First-principles data

Calculations on SnSi4C5 (I-4m2) (+3% biaxial strain in the (100) plane) with GFN1-xTB (tight binding) yield a CBM effective mass of 0.46 m0.